Computed values

UAl<sub>2</sub> (uranium dialuminide) (Fd-3m) by DFT-r2SCAN => bulk elastic modulus 81 GPa [measured: bulk modulus 83 GPa]
VMo<sub>2</sub>B<sub>4</sub> (Immm) by DFT-r2SCAN => bulk elastic modulus 308 GPa
Y4MgAg5 (P4/mmm) by DFT-r2SCAN => bulk elastic modulus 70 GPa
Na3BN2 (P21/c) by DFT-r2SCAN => bulk elastic modulus 51 GPa
Pd<sub>7</sub>Ga<sub>2</sub>Sn (I4/mmm) by DFT-r2SCAN => bulk elastic modulus 154 GPa
Ti<sub>2</sub>Rh<sub>5</sub>Sn (Pbam) by DFT-r2SCAN => bulk elastic modulus 216 GPa
Ti<sub>4</sub>Rh<sub>7</sub>Ge<sub>6</sub> (Im-3m) by DFT-r2SCAN => bulk elastic modulus 193 GPa
ordered AgIn<sub>0.5</sub>Ga<sub>0.5</sub>O<sub>2</sub> (P-3m1) by DFT-r2SCAN => bulk elastic modulus 139 GPa
Hf<sub>2</sub>ZnSb<sub>3</sub> (P-4m2) by DFT-r2SCAN => bulk elastic modulus 98 GPa
Ta2Nb2C3 (C2/m) by DFT-r2SCAN => bulk elastic modulus 267 GPa
Mn3Ir (Pmmn) by DFT-r2SCAN => bulk elastic modulus 135 GPa
LaAg3Au (P21/m) by DFT-r2SCAN => bulk elastic modulus 84 GPa
Nb2Ni3Ga (P63/mmc) by DFT-r2SCAN => bulk elastic modulus 201 GPa
LaPdAl (P-62m) by DFT-r2SCAN => bulk elastic modulus 82 GPa
La<sub>2</sub>YMg<sub>5</sub> (I4/mmm) by DFT-r2SCAN => bulk elastic modulus 37 GPa
NbCo<sub>2</sub>Rh (P4/mmm) by DFT-r2SCAN => bulk elastic modulus 212 GPa
Ti3Ni3Pt2 (Pmmm) by DFT-r2SCAN => bulk elastic modulus 203 GPa
C16H6O10V2 (I4122) by r²SCAN+rVV10 => bulk elastic modulus 43 GPa
Cu<sub>3</sub>(SeO<sub>3</sub>)<sub>2</sub>Cl<sub>2</sub> (C2/m) by r²SCAN+rVV10 => bulk elastic modulus 36 GPa
AgNiCo<sub>4</sub>S<sub>8</sub> (F-43m) by DFT-r2SCAN => bulk elastic modulus 107 GPa
SrPd<sub>2</sub>Ga (R-3m) by DFT-r2SCAN => bulk elastic modulus 91 GPa
Al2W3O12 (Pbcn) by DFT-r2SCAN => bulk elastic modulus 55 GPa
Zr<sub>4</sub>MnGa<sub>3</sub> (Pmm2) by DFT-r2SCAN => bulk elastic modulus 111 GPa
CaPd<sub>2</sub>In (P6<sub>3</sub>/mmc) by DFT-r2SCAN => bulk elastic modulus 69 GPa
RhPt<sub>3</sub>Zn (Cmcm) by DFT-r2SCAN => bulk elastic modulus 241 GPa
Y<sub>4</sub>CuAu<sub>3</sub> (Pmm2) by DFT-r2SCAN => bulk elastic modulus 84 GPa
Rh<sub>2</sub>TiAl (I4/mmm) by DFT-r2SCAN => bulk elastic modulus 215 GPa
Ba<sub>2</sub>PdNbO<sub>6</sub> (Fm-3m) by DFT-r2SCAN => bulk elastic modulus 156 GPa
LaRh<sub>2</sub>Ir<sub>3</sub> (P6/mmm) by DFT-r2SCAN => bulk elastic modulus 221 GPa
ErAlGe (Cmcm) by DFT-r2SCAN => bulk elastic modulus 92 GPa
CuCoP<sub>2</sub>O<sub>7</sub> (P1) by r²SCAN+U => bulk elastic modulus 96 GPa
LuCuO<sub>2</sub> (R-3m) by DFT-r2SCAN => bulk elastic modulus 136 GPa